HoMn2O5 (Pbam): theory against experiment

Density: calculated: r2SCAN+U 6.8 g/cm³ | experiment: 6.69 g/cm³ (X-ray)